DFT results

PET-OMAD-S (machine-learned potential) predicts that Ge_Si (site 2 of 2) in BaSi2 in C2/m (1 of 16 replaced) has a substitution energy of -0.15 eV.

PBEsol predicts that Rh_Cd in stannite-type Cu2CdGeTe4 (1 of 4 replaced) has a substitution energy of 0.94 eV.

r2SCAN+D3(BJ) gives S_Se in InGa3Te3Se in P3m1 (1 of 4 replaced) (remark: doubtful: the reference from which the result counts may be unsound) a substitution energy of -0.12 eV.

PBEsol predicts that Cl substituting for O in a sheet of TeO3 (1 in 24) has a substitution energy of 1.65 eV.

HSE06 gives Ge_As in tilasite (CaMgAsO4F) (1 of 4 replaced) a substitution energy of 1.87 eV.

r2SCAN gives Re_Mn in RbMnO4 in Pnma (1 of 4 replaced) a substitution energy of -2.62 eV.

r2SCAN predicts that B_S (next to 1 Ca and 3 Mo) in Chevrel phase CaMo6S8 (1 of 16 replaced) has a substitution energy of 4.00 eV.

r2SCAN predicts that Nb_Sn in beta-NaFeO2-type MgSnN2 (1 of 8 replaced) has a substitution energy of -1.98 eV.

PBEsol gives Ge_Sn in Ti2NbSn in P4_2/mmc (1 of 8 replaced) a substitution energy of -0.46 eV.

r2SCAN+SOC predicts that Ti_Hf (16-fold site) in HfCr3 in C2/m (1 of 9 replaced) (remark: doubtful: it includes the strain energy of another functional's geometry) has a substitution energy of 0.04 eV.

SevenNet-0 (machine-learned potential) predicts that Fe_Ta in TaSi2 in P3_112 (1 of 9 replaced) has a substitution energy of 1.56 eV.

PBEsol gives Ir substituting for Mg in MgCu2SiS4 in Pmn21 (1 in 4) a substitution energy of 4.46 eV.

PBEsol predicts that Hf_Ta (site 3 of 4) in ordered Ta0.8Nb0.2N in Cm (1 of 12 replaced) has a substitution energy of -0.18 eV.

PBEsol predicts that Bi_W (site 1 of 2) in ordered W0.8Mo0.2N in P-6m2 (1 of 16 replaced) (remark: doubtful) has a substitution energy of 1.36 eV.

HSE06 predicts that Fe_Cu (site 1 of 2) in Cu in C2/m (1 of 27 replaced) (remark: doubtful: it includes the strain energy of another functional's geometry) has a substitution energy of 0.59 eV.

PET-OMat-S (machine-learned potential) gives S_Se (next to 2 Ir and 1 Ni) in IrNiSe4 in C2/m (1 of 24 replaced) (remark: doubtful: it includes the strain energy of another functional's geometry) a substitution energy of -0.02 eV.